{"compound": "BeZnTe₂", "space_group": "Pmn2₁", "method": "PET-MAD-S 1.6+D3(BJ) (machine-learned potential)", "formation enthalpy [eV atom⁻¹]": -0.5}
{"compound": "AgIn₂AsSe₂", "space_group": "I-4m2", "method": "MS0", "volume [Å³/atom]": 28}
{"compound": "Sc₂NbSi₂", "space_group": "P4/mbm", "method": "PBEsol+DMFT", "largest lasting magnetic moment of any d shell in the paramagnetic regime [μB]": 0.324, "largest instantaneous d-shell magnetic moment [μB]": 1.815}
{"compound": "MgZn₂Se₃", "space_group": "P3m1", "method": "BEEF-vdW", "C13 [GPa]": 28.95, "C33 [GPa]": 92.19, "C44 [GPa]": 18.21, "Poisson's ratio from the Hill-averaged bulk and shear moduli": 0.308, "polycrystalline P-wave velocity [km/s]": 4.269, "polycrystalline shear wave velocity [km/s]": 2.248}
{"compound": "Ta₂Mo₂CN", "space_group": "Pm", "method": "PET-OMAD-S (machine-learned potential)", "formation enthalpy [eV atom⁻¹]": -0.5}
{"compound": "ordered In₀.₆Al₀.₄P₀.₈Sb₀.₂", "space_group": "Imm2", "system": "uniaxial [100] strain of -1.6%", "method": "HSE06", "volume [Å³/atom]": 25}
{"compound": "In3P2As", "space_group": "C222", "method": "r2SCAN", "volume [Å³/atom]": 27}
{"compound": "ordered ZrTa₀.₅Nb₂.₅O₆", "space_group": "P1", "method": "PBEsol", "hole eff. mass (directional harmonic avg.) [m₀]": 2.412, "arithmetic mean of the Voigt and Reuss shear moduli [GPa]": 63.18, "isotropic Young's modulus in the Voigt–Reuss–Hill (VRH) scheme [GPa]": 165.3, "highest Γ-point phonon frequency of the simulation cell [1/cm]": 763.0, "alloy formation enthalpy from the R-3 parent compounds ZrNb₃O₆ and ZrTa₃O₆ [meV/atom]": -1.777, "Poisson's ratio from the Hill-averaged bulk and shear moduli": 0.308}
{"compound": "Mn₄Pd₃Ni", "space_group": "P4/mmm", "method": "r2SCAN", "net magnetic moment μ [μB per atom]": 2.3}
{"compound": "ZnAl₂SeTe₃", "space_group": "P1", "system": "uniaxial [001] strain of -1.5%", "method": "r2SCAN", "theoretical direct band gap [eV]": 2.151}
{"compound": "Ga₃Al₂AsBi₄", "space_group": "Imm2", "method": "HSE06", "formation enthalpy [eV atom⁻¹]": -0.1}
{"compound": "La2NiSi", "space_group": "R3m", "method": "r2SCAN+SOC", "volume [Å³/atom]": 23}
{"compound": "ordered In₀.₄Al₀.₆As₀.₄Sb₀.₆", "space_group": "R3m", "system": "under biaxial strain of -3% in the (0001) plane", "method": "evGW@r2SCAN", "theoretical VBM–CBM gap [eV]": 1.3}
{"compound": "IrTeCl", "space_group": "P3m1", "method": "LDA", "volume [Å³/atom]": 22}
{"compound": "Cu₂SO", "space_group": "Fmmm", "method": "MS1", "density of states within about 0.4 eV of the Fermi energy [states/eV per atom]": 0.473}
{"compound": "AlBAs₂", "space_group": "P-4m2", "method": "r2SCAN", "remark": "doubtful", "electron effective mass m* [m₀]": 0.21}